DFT results

Ir3Ru2NiBa3As6 (No. 22) | r²SCAN | calculated VBM–CBM gap 0.00 eV